Calculated properties

| crystal | symmetry | case | method | remark | lattice thermal conductivity at 300 K (with only the defect's mass change) [W/(m K)] |
|---|---|---|---|---|---|
| 3C-SiC | #216 | yttrium-on-carbon substitution (Y_C), off-centre Y configuration, q = +3, n_def = 1 × 10^20 cm^-3, phonon–electron scattering omitted | PBEsol (partly with r²SCAN force constants) + T-matrix and Boltzmann transport | the same calculation in r2SCAN missed its lab check on dopants that give free carriers; may not be converged in the phonon mesh; from a small supercell, whose images affect the defect strongly | 201 |